formula  symmetry  system  functional  hole deformation potential [eV]
BiGeTe3  P-31m  temperature: 900, bands: hse06, carriers: holes, doping: 19  strained cells' levels (r²SCAN, without spin-orbit coupling)  4.1
TlCu2TaTe4  C2  temperature: 600, bands: hse06, carriers: holes, doping: 19  strained cells' levels (r²SCAN, without spin-orbit coupling)  1.3